First-principles data

Formula & Space group & Theory & net magnetization [Bohr magnetons per atom] \\
\hline
AgCl$_{6}$Tc & C2, #5 & r²SCAN+rVV10 & 0.2 \\
Co$_{4}$Fe$_{3}$O$_{8}$Zn & Pmm2, #25 & r2SCAN & 0.0 \\
Bi2Hf5S13 & C2/m & r²SCAN+rVV10 & 0.0 \\
AsCa$_{3}$N & Pm$\bar{3}$m, #221 & r²SCAN+rVV10 & 0.0 \\
NaMgF$_{3}$ (sodium magnesium fluoride) & R$\bar{3}$c, #167 & r²SCAN0 & 0.0 \\
CoRuSi$_{2}$Y & I$\bar{4}$m2, #119 & r2SCAN & 0.0 \\
BaC$_{2}$ (barium carbide) & C2/c, #15 & r²SCAN+rVV10 & 0.0 \\
beta-V2N & P-31m & r²SCAN+rVV10 & 0.0 \\
BaC$_{2}$FeO$_{6}$ & C2/m, #12 & r²SCAN+U & 0.0 \\
BaBe$_{2}$N$_{2}$ & I4/mcm, #140 & PBE & 0.0 \\
Br$_{5}$Cs$_{2}$Tc & P4/mmm, #123 & r²SCAN+rVV10 & 0.0 \\
MgO$_{4}$Pd$_{3}$ & P$\bar{4}$3n, #218 & r2SCAN & 0.0 \\
LiClO$_{4}$·3H$_{2}$O & P6$_{3}$mc, #186 & r²SCAN+D4 & 0.0 \\
iron orthosilicate olivine & - & r2SCAN & 0.0 \\
Fe$_{2}$LiO$_{3}$ & Cc, #9 & r²SCAN+U & 0.0 \\
AgBa$_{2}$O$_{6}$Ta & Fm$\bar{3}$m, #225 & r2SCAN & 0.0 \\